First-principles data

[r2SCAN + spin-orbit coupling] PdF₄ (palladium tetrafluoride) [Fdd2, #43], mobile holes (h⁺) (remark: The undoped crystal's own electrons and holes change the coefficient by 10 μV/K or more up to 10¹⁹ per cm³ at 900 K, and the second set's often at heavier doping and lower temperature too. Those values hang on the gap, and on giving electrons and holes the same relaxation time. r2SCAN usually makes a gap too narrow. HSE06 gives these bands a gap of 2.97 eV; The holes are so heavy that they may hop rather than move in bands, which the calculation assumes): thermoelectric power at 300 K and a carrier density of 1e+18 cm⁻³ = 778 μV K⁻¹, thermoelectric power at 300 K and a carrier density of 1e+19 cm⁻³ = 580 μV K⁻¹, thermoelectric power at 300 K and a carrier density of 1e+20 cm⁻³ = 383 μV K⁻¹, thermoelectric power at 300 K and a carrier density of 1e+21 cm⁻³ = 196 μV K⁻¹
[HSE06 + spin-orbit coupling] Na₂P₂S₆ [P2₁/m, #11], electron carriers: thermoelectric power at 300 K and a carrier density of 1e+18 cm⁻³ = -660 μV K⁻¹, thermoelectric power at 300 K and a carrier density of 1e+19 cm⁻³ = -462 μV K⁻¹, thermoelectric power at 300 K and a carrier density of 1e+20 cm⁻³ = -265 μV K⁻¹, thermoelectric power at 300 K and a carrier density of 1e+21 cm⁻³ = -81 μV K⁻¹
[HSE06 + spin-orbit coupling] Na2Pd(SeO4)2 [P-1], electrons (remark: The electrons are so heavy that they may hop rather than move in bands, which the calculation assumes): thermoelectric power at 300 K and a carrier density of 1e+18 cm⁻³ = -728 μV K⁻¹, thermoelectric power at 300 K and a carrier density of 1e+19 cm⁻³ = -530 μV K⁻¹, thermoelectric power at 300 K and a carrier density of 1e+20 cm⁻³ = -332 μV K⁻¹, thermoelectric power at 300 K and a carrier density of 1e+21 cm⁻³ = -141 μV K⁻¹
[HSE06 + spin-orbit coupling] Mg₂PN₃ [Cmc2₁, #36], mobile holes (h⁺): thermoelectric power at 300 K and a carrier density of 1e+18 cm⁻³ = 596 μV K⁻¹, thermoelectric power at 300 K and a carrier density of 1e+19 cm⁻³ = 399 μV K⁻¹, thermoelectric power at 300 K and a carrier density of 1e+20 cm⁻³ = 209 μV K⁻¹, thermoelectric power at 300 K and a carrier density of 1e+21 cm⁻³ = 68 μV K⁻¹
[HSE06 + spin-orbit coupling] Sr₃CaSe₄ [P4/mmm, #123], electron carriers: thermoelectric power at 300 K and a carrier density of 1e+18 cm⁻³ = -487 μV K⁻¹, thermoelectric power at 300 K and a carrier density of 1e+19 cm⁻³ = -292 μV K⁻¹, thermoelectric power at 300 K and a carrier density of 1e+20 cm⁻³ = -119 μV K⁻¹, thermoelectric power at 300 K and a carrier density of 1e+21 cm⁻³ = -28 μV K⁻¹
[HSE06 + spin-orbit coupling] rock-salt ZrC [Fm-3m], holes: thermoelectric power at 300 K and a carrier density of 1e+18 cm⁻³ = -9 μV K⁻¹, thermoelectric power at 300 K and a carrier density of 1e+19 cm⁻³ = -9 μV K⁻¹, thermoelectric power at 300 K and a carrier density of 1e+20 cm⁻³ = -9 μV K⁻¹, thermoelectric power at 300 K and a carrier density of 1e+21 cm⁻³ = -5 μV K⁻¹
[HSE06 + spin-orbit coupling] half-Heusler TaRuSb, mobile holes (h⁺): thermoelectric power at 300 K and a carrier density of 1e+18 cm⁻³ = 577 μV K⁻¹, thermoelectric power at 300 K and a carrier density of 1e+19 cm⁻³ = 380 μV K⁻¹, thermoelectric power at 300 K and a carrier density of 1e+20 cm⁻³ = 198 μV K⁻¹, thermoelectric power at 300 K and a carrier density of 1e+21 cm⁻³ = 77 μV K⁻¹
[HSE06 + spin-orbit coupling] AgBi₂RhO₆ [R3, #146], electron carriers: thermoelectric power at 300 K and a carrier density of 1e+18 cm⁻³ = -569 μV K⁻¹, thermoelectric power at 300 K and a carrier density of 1e+19 cm⁻³ = -372 μV K⁻¹, thermoelectric power at 300 K and a carrier density of 1e+20 cm⁻³ = -186 μV K⁻¹, thermoelectric power at 300 K and a carrier density of 1e+21 cm⁻³ = -59 μV K⁻¹